1. non-crystalline Si3N4 with 4.3 surface NH2 and 4.3 surface NH per square nanometer, reaction [C5H7O2]* + Ru(EtCp)(dmpd) → dmpd* + [C5H7O2]Ru(EtCp) (Ru(EtCp)(dmpd) = (2,4-dimethylpentadienyl)(ethylcyclopentadienyl)ruthenium) at a full inhibitor layer of acetylacetone (enol) (bound by Hacac + NH2* → C5H7O2* + NH3; 3.4 per nm²), less one molecule per cell,, 1.16 nm² supercell, gas pressure 10 Pa: transition-state theory on r2SCAN+rVV10 (remark: not checked against measurements; crowded by its periodic images; from a constrained structure, not a true saddle; its edge-sharing tetrahedra may be unusually reactive; one patch of a glass that a learned potential made; the final products' energy is unknown; the slab has a lower form; with estimated vibrations) log10 of the net rate per site in s⁻¹, ignoring competing reactions (150 °C) -76.1, log10 of the net rate per site in s⁻¹, ignoring competing reactions (250 °C) -61.7, log10 of the net rate per site in s⁻¹, ignoring competing reactions (350 °C) -51.9
2. the reaction CHCCHCHC* → CCHCHC* + CH* on Ru(10-11): harmonic transition-state theory on r2SCAN+rVV10//rev-vdW-DF2 (remark: the same calculation in rev-vdW-DF2 missed its lab check on barriers) log10 of the forward rate constant in s⁻¹ (200 °C) 7.3, log10 of the forward rate constant in s⁻¹ (300 °C) 8.3, log10 of the forward rate constant in s⁻¹ (400 °C) 9.0, log10 of the backward rate constant in s⁻¹ (300 °C, per site at unit coverages) -2.4